First-principles data

Formula  Space group  Method  Reflectivity (450 nm) [%]  Reflectivity (550 nm) [%]  Reflectivity (633 nm) [%]  Reflectivity (650 nm) [%]
La8IrAg2  No. 12  DFT-r2SCAN  58  65  67  67
Ti4NiInN2  No. 187  DFT-r2SCAN  53  53  52  53